Computed values

At the ωB97X-D3(BJ) level, the gas-phase abstraction pathway from Ta(CH3)3Cl2 + H to Ta(CH3)3Cl + HCl shows a Ta-Cl distance (reacting bond in the first reactant) of 2.33 Å, a Ta-Cl Mayer bond order (reacting bond in the first reactant) of 1.11 and a Hirshfeld charge on the Ta in the first reactant of 0.68 e. At the ωB97X-D3(BJ) level, the TaCl5···HN(CH3)2 reactant complex on the gas-phase protonolysis pathway to Ta(N(CH3)2)Cl4 + HCl (total electron spin 0) shows a Ta-Cl distance (bond that the reaction breaks) of 2.34 Å, a Ta-Cl Mayer bond order (bond that the reaction breaks) of 1.08, a H-N distance (bond that the reaction breaks) of 1.02 Å, a H-N Mayer bond order (bond that the reaction breaks) of 0.94, a Ta-N distance (bond that the reaction forms) of 2.36 Å and a Ta-N Mayer bond order (bond that the reaction forms) of 0.43. At the PBE0-D3(BJ) level, gaseous TaCl3 (remark: a ground state's spin is unsure) shows a Ta-Cl distance (centre to ligand) of 2.247 Å, an intrinsic atomic orbital charge on the central Ta of 0.83 e and a Bader charge on the central Ta of 1.73 e. At the ωB97X-D3(BJ) level, the reactant complex (RC) of the protolysis TaCl5(g) + HCOOH(g) → Ta(HCOO)Cl4(g) + HCl(g) (total electron spin 0) shows a Ta-Cl distance (bond that the reaction breaks) of 2.41 Å, a Ta-Cl Mayer bond order (bond that the reaction breaks) of 0.89, a H-O distance (bond that the reaction breaks) of 1.00 Å, a H-O Mayer bond order (bond that the reaction breaks) of 0.87, a Ta-O distance (bond that the reaction forms) of 2.22 Å and a Ta-O Mayer bond order (bond that the reaction forms) of 0.40. According to ωB97X-D3(BJ), gaseous TaCl (name: tantalum monochloride) (remark: a ground state's spin is unsure) has a Ta-Cl distance of 2.254 Å. At the ωB97X-D3(BJ) level, the TaCl5···(CH3)3CNH2 reactant complex on the gas-phase protonolysis pathway to Ta((CH3)3CNH)Cl4 + HCl (total electron spin 0) shows a Ta-Cl distance (bond that the reaction breaks) of 2.33 Å, a Ta-Cl Mayer bond order (bond that the reaction breaks) of 1.11, a H-N distance (bond that the reaction breaks) of 1.02 Å, a H-N Mayer bond order (bond that the reaction breaks) of 0.95, a Ta-N distance (bond that the reaction forms) of 2.34 Å and a Ta-N Mayer bond order (bond that the reaction forms) of 0.43. At the ωB97X-D3(BJ) level, the gas-phase ligand exchange TaCl5 + SiH2Cl2 → TaHCl4 + SiHCl3 shows a Ta-Cl distance (reacting bond in the first reactant) of 2.27 Å, a Ta-Cl Mayer bond order (reacting bond in the first reactant) of 1.22, a Hirshfeld charge on the Ta in the first reactant of 0.61 e, a Si-H distance (reacting bond in the second reactant) of 1.47 Å, a Si-H Mayer bond order (reacting bond in the second reactant) of 0.94 and a Hirshfeld charge on the Si in the second reactant of 0.35 e. According to ωB97X-D3(BJ), gaseous TaCl3(OH)⁺ (singlet, cation of: trichloro(hydroxo)tantalum) has a Ta-Cl distance (center to ligand) of 2.214 Å, a Ta-O distance of 1.802 Å, a Cl-Ta-Cl angle of 109 degrees and a Cl-Ta-O angle of 110 degrees. At the ωB97X-D3(BJ) level, the transition state of the gas-phase protolysis TaCl5 + HN(CH3)2 → Ta(N(CH3)2)Cl4 + HCl (singlet path) shows a Ta-Cl distance (breaking bond) of 2.77 Å, a Ta-Cl Mayer bond order (breaking bond) of 0.40, a H-N distance (breaking bond) of 1.65 Å, a H-N Mayer bond order (breaking bond) of 0.13, a Ta-N distance (forming bond) of 2.04 Å and a Ta-N Mayer bond order (forming bond) of 0.96. According to ωB97X-D3(BJ), gas-phase ligand exchange between TaI5 and SiH2Cl2 to form TaClI4 and SiH2ClI has a Ta-Cl distance (new bond in the first product) of 2.31 Å, a Ta-Cl Mayer bond order (new bond in the first product) of 1.17, a Hirshfeld charge on the Ta in the first product of 0.38 e, a Si-I distance (new bond in the second product) of 2.41 Å, a Si-I Mayer bond order (new bond in the second product) of 1.18 and a Hirshfeld charge on the Si in the second product of 0.30 e. According to ωB97X-D3(BJ), the reactant complex of the gas-phase protolysis TaCl5 + (CH3)2NNH2 → Ta(CH3N(CH3)NH)Cl4 + HCl (singlet) has a Ta-Cl distance (bond that the reaction breaks) of 2.33 Å, a Ta-Cl Mayer bond order (bond that the reaction breaks) of 1.11, a H-N distance (bond that the reaction breaks) of 1.02 Å, a H-N Mayer bond order (bond that the reaction breaks) of 0.95, a Ta-N distance (bond that the reaction forms) of 2.35 Å and a Ta-N Mayer bond order (bond that the reaction forms) of 0.43. At the ωB97X-D3(BJ) level, gaseous TaCl3⁻ (quartet, anion of: tantalum trichloride) (remark: a ground state's spin is unsure) shows a Ta-Cl distance (center to ligand) of 2.388 Å and a Cl-Ta-Cl angle of 120 degrees.